First-principles data

monoclinic NaMgAl3TiSi2O12 in C2, No. 5 was studied in r²SCAN, where its modulus of elasticity in shear equals 41 GPa and its tensile modulus equals 103 GPa. Within r2SCAN+rVV10, triclinic HgZnGa3As3Se2 in P1, No. 1 is found to have a modulus of elasticity in shear of 34 GPa and a tensile modulus of 87 GPa. Within r²SCAN, orthorhombic Zr12Sn2TcSiO32 in Fmm2, No. 42 is found to have a modulus of elasticity in shear of 50 GPa and a tensile modulus of 138 GPa. tetragonal ZnAl2SnSb4 in I-4, No. 82 was studied in r2SCAN+rVV10, where its modulus of elasticity in shear equals 30 GPa and its tensile modulus equals 75 GPa. Within r2SCAN+rVV10, tetragonal ordered RhIn0.5Ga0.5 in P4/mmm, No. 123 is found to have a modulus of elasticity in shear of 79 GPa and a tensile modulus of 208 GPa. Within r2SCAN+rVV10, PdAs2 in Pnnm is found to have a modulus of elasticity in shear of 53 GPa and a tensile modulus of 139 GPa. orthorhombic copper(I) perrhenate in Pnma, No. 62 was studied in r²SCAN, where its modulus of elasticity in shear equals 14 GPa and its tensile modulus equals 37 GPa. Within r²SCAN, ReCo8 in I4/mmm is found to have a modulus of elasticity in shear of 95 GPa and a tensile modulus of 249 GPa. orthorhombic In2AlAs3 in Cmc21, No. 36 was studied in r2SCAN+rVV10, where its modulus of elasticity in shear equals 32 GPa and its tensile modulus equals 83 GPa. Ba2NiTiO6 in P-3m1 was studied in r2SCAN+U, where its modulus of elasticity in shear equals 35 GPa and its tensile modulus equals 94 GPa. BaZr4N6 in P21/m was studied in r²SCAN, where its modulus of elasticity in shear equals 51 GPa and its tensile modulus equals 136 GPa. cubic thorium monosulfide in Fm-3m, No. 225 was studied in r2SCAN+rVV10, where its modulus of elasticity in shear equals 42 GPa and its tensile modulus equals 114 GPa. Within r²SCAN, monoclinic BaSrC3 in C2/m, No. 12 is found to have a modulus of elasticity in shear of 22 GPa and a tensile modulus of 58 GPa. cubic Li7Ni8CuBi8 in Fm-3m, No. 225 was studied in r2SCAN+rVV10, where its modulus of elasticity in shear equals 39 GPa and its tensile modulus equals 95 GPa. Within r²SCAN, rhombohedral NaSc2Ti6Mo2N11 in R-3m, No. 166 is found to have a modulus of elasticity in shear of 155 GPa and a tensile modulus of 383 GPa. cubic CaZr20Nb6N27 in Fm-3m, No. 225 was studied in PBEsol, where its modulus of elasticity in shear equals 165 GPa and its tensile modulus equals 412 GPa. Within r²SCAN, tetragonal Sc4Pt3Sn in P4/mmm, No. 123 is found to have a modulus of elasticity in shear of 38 GPa and a tensile modulus of 103 GPa. Within r2SCAN+rVV10, CaPbN in P4/nmm is found to have a modulus of elasticity in shear of 23 GPa and a tensile modulus of 59 GPa. triclinic CaFe15InSi15O48 in P1, No. 1 was studied in r2SCAN+U, where its modulus of elasticity in shear equals 45 GPa and its tensile modulus equals 117 GPa. Within r²SCAN, cubic Gd3GaO in Pm-3m, No. 221 is found to have a modulus of elasticity in shear of 48 GPa and a tensile modulus of 121 GPa. Within r2SCAN+rVV10, hexagonal LaTa3Se6 in P63/mcm, No. 193 is found to have a modulus of elasticity in shear of 40 GPa and a tensile modulus of 102 GPa. hexagonal ZrOsB in P-62m, No. 189 was studied in r²SCAN, where its modulus of elasticity in shear equals 166 GPa and its tensile modulus equals 411 GPa. Within r²SCAN, monoclinic NaAu(SO4)2 in P21/c, No. 14 is found to have a modulus of elasticity in shear of 14 GPa and a tensile modulus of 36 GPa. Within r2SCAN+rVV10, triclinic In2Ga3AlAs6 in P1, No. 1 is found to have a modulus of elasticity in shear of 39 GPa and a tensile modulus of 99 GPa.